Zr2B3 [Cmcm] / hybrid DFT (HSE06) / DOS within ~0.2 eV of E_F: 0.266 states/eV per atom
ZrTiVN3 [P3m1] / rSCAN / DOS within ~0.2 eV of E_F: 0.500 states/eV per atom
L12 Pd3Sn [Pm-3m], (001)-plane biaxial strain: -3% / PET-OMat-S (machine-learned potential) / strain energy per atom: 19.55 meV atom⁻¹ / avg. in-plane stress (+ = tension): -6.846 GPa
alpha-N [Pa-3], at 2 GPa / HSE06+D3 / atomic volume: 16.9 Å^3/atom
SnPb4S2Te3 [I4mm] / TASK / calculated smallest direct gap: 0.566 eV
C6H18Cr2N12 [R-3], -0.8% axial strain in the [1-100] direction / rVV10 (remark: doubtful) / harmonic mean of the directional hole effective masses: 7.273 m_e
C22H18Cl2N2Pd [P-1], P = 4 GPa / r2SCAN+D3(BJ) / softest optical mode frequency at q = 0 (negative if unstable): 69.97 cm⁻¹
Co5AlCu [I4mm] / hybrid DFT (HSE06) (remark: doubtful: the run may have ended in a false, metastable or unconverged electronic or spin state) / net spin moment: 1.28 Bohr magnetons per atom
Mg2Zn4Se5Te [Cm], (100)-plane biaxial strain: -1% / M11 / calculated smallest direct gap: 7.132 eV
ZnIrF6 [R-3] / SevenNet-0 (machine-learned potential) / G_H: 15.41 GPa / polycrystalline Young's modulus (Hill): 36.33 GPa / single-crystal elastic constant C11: 31.55 GPa / single-crystal elastic constant C12: -0.68 GPa / single-crystal elastic constant C13: 20.10 GPa / single-crystal elastic constant C33: 63.72 GPa
MgCu2SiSe4 [I-42m] / DFT (r2SCAN) (remark: without LO-TO splitting) / top zone-centre optical mode: 409 cm⁻¹
NaCu3ZrSe2S2 [Cmm2] / DFT (r2SCAN) / electron band mass: 0.34 m_e
Ag3PSe4 [P-43m] / hybrid DFT (HSE06) (remark: doubtful) / calculated smallest direct gap: 0.946 eV
ZrAgGa [P-62m] / N12 / atomic volume: 18.2 Å^3/atom
Hf4ZrSe10, isolated sheet, under an in-plane biaxial strain of +0.75% / DFT-PBEsol / ionization potential: 5.54 eV
Na3Mn2BiO6 [C2/m], P = 10 GPa / r2SCAN-L / net spin moment: 0.00 Bohr magnetons per atom
MgZn3S4 [P-43m] / DFT (r2SCAN) / atomic volume: 20.3 Å^3/atom
Ti4GeC2P [P-6m2], -0.5% uniaxial strain along [11-20] / DFT (r2SCAN) / a: 3.142 Å / cell parameter along the c axis: 12.17 Å / mass per unit volume: 5.109 g cm⁻³ / avg. NN distance r_NN: 2.261 Å / shortest Ge–neighbor distance in the first coordination shell: 2.742 Å / distance from Ge to its farthest first-shell neighbor: 2.743 Å
Co2ZnSn4 [R-3m] / DFT-PBEsol / DOS within ~0.2 eV of E_F: 0.498 states/eV per atom
C10H12N2S4 [P-1] / rVV10 / atomic volume: 11.0 Å^3/atom
PbMgSeTe [Pmn2_1] / SCAN / atomic volume: 30.9 Å^3/atom
Ba2HfGeO6 [P4/mmm] / SevenNet-l3i5 (machine-learned potential) / bulk modulus K: 152 GPa
Sn2Pb2SSe3 [P3m1], P = 1.5 GPa / GW (G0W0 from HSE06) / calculated smallest direct gap: 1.157 eV
SnGeO4 [Cmmm], (100)-plane biaxial strain: +2.4% / sX-LDA / calculated electronic band gap: 2.39 eV